[r2SCAN] orthorhombic KO2 (No. 71): calculated density = 2.34 g/cm³, decomposition energy ΔE_d (compound minus competing phases) = -63 meV per atom, cohesive energy = 3.12 eV/atom; vs experiment: KO2 (I4/mmm): density 2.14 g/cm³